Tl5O2 in P-3m1 was studied in r2SCAN, where its energy width of the hyperbolic regime equals 0.13 eV, its CIELAB chroma equals 7, its L* colour parameter equals 67, its a* equals -7, its yellowness (b*) equals 0.00 and its smallest principal plasma frequency ħω_p equals 2.22 eV.

Ag5BrF4 in R-3m was studied in r2SCAN+rVV10, where its energy width of the hyperbolic regime equals 0.00 eV, its CIELAB chroma equals 0.00, its L* colour parameter equals 49, its a* equals 0.00, its yellowness (b*) equals 0.00 and its solar absorptance of a flat surface equals 83 %.

Within r2SCAN+rVV10 with independent particles and HSE06's gap, at long wavelengths, SrSbBr2F5 in P-1 is found to have an independent-particle birefringence Δn in the long-wavelength limit of 0.617 and a n(0) (IPA) of 1.94.

Within LDA, Li2HgCl4 in I-42m is found to have a volume of 22 Å³ per atom.

Within r2SCAN+rVV10, from the optical spectrum, Li3MgF2 in R-3m is found to have a Drude plasma energy ħω_p of 2.81 eV.

YIn3Te4 in Pm-3m was studied in anisotropic Eliashberg theory in PBEsol, where its superconducting transition temperature from anisotropic Eliashberg theory equals 1.0 K.

Within a symmetry test for piezoelectricity, K2SnF6 in P-3m1 is found to have a maximum piezoelectric energy-harvesting FOM (e31,f)²/(ε_0ε_r) of 0.0 GPa, a hydrostatic piezoelectric coefficient d_h of 0.0 pC/N, a maximum shear-mode piezoelectric charge coefficient of 0.0 pC/N and a k²_max (thickness-shear mode) of 0.0 %.

Rb2AgSb in Cmcm (temperature: 300) was studied in Boltzmann equation in PET-MAD, on a structure that the potential relaxed and DFT didn't, where its directionally averaged lattice contribution to the thermal conductivity at room temperature (MLFF + BTE) equals 0.62 W/(m·K), its highest principal lattice thermal conductivity at room temperature from the Peierls–Boltzmann equation with a machine-learned force field equals 0.70 W/(m·K), its lattice contribution to the thermal conductivity at room temperature, minimized over direction (Boltzmann equation, ML interatomic potential) equals 0.49 W/(m·K), its lattice thermal conductivity anisotropy ratio κ_max/κ_min at room temperature (BTE, machine-learned potential) equals 1.41, its average isotopically pure lattice thermal conductivity at room temperature (BTE, machine-learning potential) equals 0.62 W/(m·K) and its mode-averaged relative phonon linewidth ⟨Γ/ω⟩ (MLFF + BTE, 300 K) equals 7.2 %.